Simulation summary

With PBEsol ΔSCF on HSE06 geometries, we obtain for a Si atom (bonded to 1 H at 1.52 Å, 1 O at 1.72 Å and 3 Si at 2.36 to 2.44 Å; bonded to the added H; 0.4 Å into the Si from the interface) at interstitial H (charge -1; 0.1 Å into the Si from the interface) in a stack of SiO2 on Si(110) (remark: atoms' shifts narrowly missed their lab check; one small model of the interface; the frozen core made Si's shifts 12% too large in test molecules) a ΔE_B(Si 2p) referenced to the mean E_B inside the Si without the defect of -0.09 eV, a Si 2p ΔBE (initial-state part, ref. mean BE inside the Si without the defect) of -0.46 eV and a ΔBE(Si 2p), final-state term, w.r.t. mean line inside defect-free Si of 0.37 eV.
Calculations on a Zn atom (bonded to 3 O; 3.28 Å from the defect) at interstitial H (charge +1; as a hydroxyl; nearest metals Zn at 2.3 Å, In at 2.6 Å, In at 2.8 Å, In at 2.9 Å and Zn at 3.2 Å) in amorphous indium-zinc oxide (1:2 In:Zn) with LAK on r2SCAN geometries (remark: such values missed their lab check; a learned potential made the glass) yield a ⁶⁷Zn NQCC (C_Q) of 55.4 MHz.
With GGA-PBEsol, we obtain for Ce-doped polar orthorhombic Hf₀.₅Zr₀.₅O₂ (Pca2₁) with Ce on 6.25% of cation sites (biaxially strained (-3%) (111) film, single Hf₁₅Zr₁₅Ce₂O₆₄ SQS, coherent polarization reversal through the tetragonal structure) (remark: not checked against measurements) an energy barrier to polarisation reversal, ΔE_b of 35.5 meV per formula unit, an energy of the switched state referenced to the as-built state, dopants staying on the same sites of 12.0 meV per formula unit and a ½ΔP on switching, c-axis component of 56.8 μC cm⁻².
Calculations on the monoanion [Bi(OH)₄]⁻ in water solution (seesaw, S = 0) with ωB97M-V/SMD//B3LYP-D4 with no outer waters yield a minimum bismuth–hydroxide Wiberg bond index of 0.44 and a max Wiberg BO for Bi–hydroxo bonds of 0.61.
With r2SCAN+rVV10 + spin-orbit coupling, we obtain for Cr on Pt's site in free-standing monolayer 1T-PtSe2 (remark: such values missed their lab check) a donor level (0/1+) above E_v of -0.32 eV, a donor level (0/1+) below E_c of 1.71 eV, a charge-state transition energy E(+1/0) on the absolute vacuum scale of -6.07 eV, an acceptor level (1-/0) above E_v of 0.50 eV, an acceptor level (1-/0) below E_c of 0.89 eV and a charge-state transition energy E(0/-1) on the absolute vacuum scale of -5.25 eV.
Calculations on tetrakis(dimethylamido)hafnium adsorbed on a full inhibitor layer of butanethiol (bound by BuSH + OH* → C4H9S* + H2O; 3.1 per nm²), less one molecule per cell, on a-Ta₂O₅ (4.7 OH/nm²) (slab cell with a surface area of 1.27 nm²) with r2SCAN+rVV10 (remark: one patch of a glass that a learned potential made; the slab has a lower form) yield a closest approach of the molecule's Hf to any inhibitor S atom of 2.74 Å, a shortest adsorbate–surface N–Ta distance (N of the adsorbate, Ta of the surface) of 2.21 Å, a height of the precursor Hf atom above the topmost heavy atom of the undisturbed layer of -1.6 Å and a sum of the Bader net atomic charges over the adsorbed molecule of 0.12 e.
With DD-r2SCAN, we obtain for a vacancy of Ge next to interstitial F in diamond-cubic Ge in Fd-3m (net spin 2 μB at charge -1 and 1 μB at charge -2) (remark: the spin is unsure; the carrier changes its orbital on the way; one vibration describes it poorly; from an extrapolated curve; such barriers missed their lab check, and real ones can be far lower) a classical e⁻ capture barrier (CCD curve crossing, q_initial = -1) of 0.00 eV.
Calculations on the (211) twin boundary of C11b WSi₂ with an interstitial O atom (0.85 nm² per solute atom) with GGA-PBEsol (remark: not checked against measurements) yield a segregation energy at the most stable site, relative to an interstitial site in bulk WSi₂ (negative = favourable) of -1.83 eV.
Calculations on SiF2N(CH3)2 adsorbed on Si-terminated C49-TiSi2(021) (axes a < c < b) with rev-vdW-DF2 yield a d(N_ads–Si_surf), shortest of 1.96 Å, a d(Si_ads–Ti_surf), shortest of 2.56 Å, a nearest-neighbour distance from adsorbate Si to surface Si of 2.77 Å, a C–N bond length in the adsorbate of 1.49 Å, a N–Si bond length in the adsorbate of 1.91 Å and a length of the longest Si-F bond within the adsorbed species of 1.63 Å.
Calculations on an O atom (bonded to 2 Si of the surface) of reacted RuO4 (split into O2Ru (on Si) and 2 × O (on Si)) on 2×1-reconstructed Si(100) slab with both atoms of every dimer singly H-terminated (coverage 0.85 × 10¹⁴ cm⁻²) with PBEsol ΔSCF on r2SCAN+rVV10 geometries (remark: its lab check passed, but had no case like this; other products may be lower) yield an O 1s BE (vs. E_vac of the adsorbate-free surface, one-point calibration to experiment) of 535.86 eV.
With RPBE//rev-vdW-DF2, we obtain for the reaction NH* → H* + N* on N/Ti-terminated TiN(100) (remark: not checked against measurements) a surface reaction energy ΔE, each adsorbate in its own cell of 1.73 eV.
Calculations on polar orthorhombic (Pca21) ZrO2 with Mg on 6.25% of the cation sites and compensating vacancies on 3.12% of the O sites (stress-free, one quasi-random Zr30Mg2O62 cell, uniform polarization reversal through the tetragonal structure) with r²SCAN (remark: the same calculation in r2SCAN+rVV10 missed its lab check; real films switch at far lower fields) yield a theoretical intrinsic coercivity from the steepest slope of the polarization-reversal path, forward of 4.3 MV/cm and an E_c (intrinsic, max. path slope, backward) of 5.0 MV/cm.